compound, symmetry, case, theory, remark, result
Al2Cu2Co, "Imm2, no. 44", -, PET-OMat-S (machine-learned potential), -, B_0 129 GPa
In2Sr6O, "Fm-3m, no. 225", -0.5% axial strain in the [111] direction, HSE, -, D(E) averaged from about 0.2 eV below to about 0.2 eV above E_F 1.006 states/eV per atom; energy relative to the unstrained structure 0.135 meV per atom; uniaxial normal stress (compression negative) -0.261 GPa
FeCr3S4, "I-42m, no. 121", -, optB88-vdW+SOC, doubtful, computed E_gap 0.00 eV
Sr4PBr5, "C2/m, no. 12", -, BLYP, -, harmonic average of the effective mass of holes over crystal directions 0.997 m₀
ordered AgSbSe0.5S2.5, "Cm, no. 8", -, LAK, -, D(E) averaged from about 0.2 eV below to about 0.2 eV above E_F 0.470 states/eV per atom
Ga2Sc2YN5, "I4/mmm, no. 139", -, r²SCAN, -, volumetric mass density 5.569 g/cc; mean distance to the closest neighbouring atom 2.145 Å; lattice constant a 3.218 Å; c-axis length 22.36 Å; mean Ga-site bond distance (CN = 6) 2.258 Å
Sn2CdPbSe4, "Cccm, no. 66", -, PET-MAD-S 1.6 (machine-learned potential), -, arithmetic mean of the Voigt and Reuss shear moduli 24.43 GPa; isotropic Young's modulus in the Voigt–Reuss–Hill (VRH) scheme 63.30 GPa; highest zone-center phonon frequency of the computed cell 149.8 cm^-1; total-energy difference E − E(ordered I4/mmm) 6.798 meV per atom; Hill-averaged Poisson ratio 0.295; v_L (polycrystal) 3.530 km/s
CuRu2Hf, "P4/mmm, no. 123", -, r²SCAN, -, C13 193.5 GPa; C33 274.7 GPa; C44 131.3 GPa; Hill-averaged Poisson ratio 0.322; v_L (polycrystal) 5.180 km/s; isotropic aggregate V_S 2.653 km/s
MoSnSe4, "Cm, no. 8", under 4 GPa, rev-vdW-DF2, -, D(E) averaged from about 0.2 eV below to about 0.2 eV above E_F 0.393 states/eV per atom
PbSr2Ba2GeS8, "Pm, no. 6", -, r²SCAN, -, computed E_gap 1.69 eV
TlScS2, "R-3m, no. 166", -, HSE, -, mean atomic volume 23.3 Å³/atom
Ga2Ni3IrCo2, "P-4m2, no. 115", "ε_biax = +1.5% in the (001) plane, all other strains zero", AM05, -, D(E) averaged from about 0.2 eV below to about 0.2 eV above E_F 1.016 states/eV per atom; spin polarisation of the electronic states near the Fermi level -58.32 %; max. atomic spin moment m_s 1.542 μB
AlTaCo2, "P4/mmm, no. 123", at the lattice parameters of Ti2TaAl, PET-OMat-S (machine-learned potential), -, arithmetic mean of the Voigt and Reuss shear moduli 28.41 GPa; isotropic Young's modulus in the Voigt–Reuss–Hill (VRH) scheme 69.08 GPa; C11 65.84 GPa; C12 18.87 GPa; C13 29.43 GPa; C33 83.62 GPa
PbSnHgTe3, Imm2, -, HSE, doubtful: it includes the strain energy of another functional's geometry, heat of formation -0.24 eV per atom
Cu2SiSe3, Cc, -, r²SCAN, -, computed E_gap 0.69 eV
CuAsSeTe, "R-3m, no. 166", -, PET-OMat-S+D3(BJ) (machine-learned potential), -, B_0 50 GPa